DFT results

At the GGA-PBEsol level, As2 Mn1 in Pnnm shows a magnetic moment per atom of 0.33 Bohr magnetons per atom.

At the r²SCAN level, BaCoNiSb2 in I-4m2 shows a magnetic moment per atom of 0.37 Bohr magnetons per atom.

At the HSE06 level, Ni1 Pd1 Pt8 in P4/m (-1.6% biaxial strain in the (001) plane) shows a magnetic moment per atom of 0.53 Bohr magnetons per atom.

According to r2SCAN+rVV10, τ-MnAl (+0.5% uniaxial strain along [100]) has a magnetic moment per atom of 1.34 Bohr magnetons per atom.

According to rVV10, Cu1 O3 Si1 in Pmma (remark: not the ground state) has a magnetic moment per atom of 0.20 Bohr magnetons per atom.

According to rVV10, Mo1 Se3 Te1 V1 in P3m1 (on the lattice of TaMoSe3Te) has a magnetic moment per atom of 0.15 Bohr magnetons per atom.

According to LDA, Cu1 Ni1 Sc1 Y1 in F4̄3m (on the lattice of YScIrNi) has a magnetic moment per atom of 0.00 Bohr magnetons per atom.

According to PBEsol0, F6 Fe1 In1 in P1̄ (-0.5% uniaxial strain along [11-20]) has a magnetic moment per atom of 0.00 Bohr magnetons per atom.

According to rev-vdW-DF2, SnFe3Ge2 in P6/mmm has a magnetic moment per atom of 0.67 Bohr magnetons per atom.

At the TM level, Co7 In1 in Fm3̄m (on the lattice of Rh7In) shows a magnetic moment per atom of 1.50 Bohr magnetons per atom.

According to GGA-PBEsol, MnCo2Sn3 in Cmmm (-1% biaxial strain in the (100) plane) has a magnetic moment per atom of 0.55 Bohr magnetons per atom.

According to r2SCAN+rVV10, L10 PtMn (+1.6% uniaxial strain along [001], other dimensions held) has a magnetic moment per atom of 0.00 Bohr magnetons per atom.

According to WC, C1 Ga2 Mn2 Y1 in P4/mmm has a magnetic moment per atom of 0.33 Bohr magnetons per atom.

At the LAK level, Cr1 Pb2 in I4/mmm (remark: not the ground state) shows a magnetic moment per atom of 1.29 Bohr magnetons per atom.

At the HSE06 level, Co1 Cu2 Fe2 in P2/m shows a magnetic moment per atom of 1.64 Bohr magnetons per atom.

At the r2SCAN+SOC level, Ni1 Pt5 in P4/mmm (remark: doubtful) shows a magnetic moment per atom of 0.34 Bohr magnetons per atom.

At the PBEsol+SOC level, Ni2 Pd1 Pt1 in Cmmm shows a magnetic moment per atom of 0.50 Bohr magnetons per atom.

At the vdW-DF-C09 level, Na1 Ni1 O2 in P2₁/c (+3% shear strain between [100] and [010]) shows a magnetic moment per atom of 0.25 Bohr magnetons per atom.

According to r2SCAN+rVV10, Fe2 La1 O6 Sr1 in Fm3̄m has a magnetic moment per atom of 0.81 Bohr magnetons per atom.

At the LDA level, B2 MnPd in Pm3̄m (+2% biaxial strain in the (110) plane) (remark: not the ground state) shows a magnetic moment per atom of 2.14 Bohr magnetons per atom.

According to r2SCAN-L, Fe6BGe2 in P-62m has a magnetic moment per atom of 1.45 Bohr magnetons per atom.

According to r²SCAN, Co1 Ni1 Pd10 in I4/mmm has a magnetic moment per atom of 0.56 Bohr magnetons per atom.

According to GGA-PBEsol, anti-ThCr2Si2-type Gd₂BiO₂ (+1% uniaxial strain along [001], other dimensions held) has a magnetic moment per atom of 2.79 Bohr magnetons per atom.

According to r2SCAN+SOC, Ca2 La1 O6 Ru1 in P1̄ (remark: not the ground state) has a magnetic moment per atom of 0.30 Bohr magnetons per atom.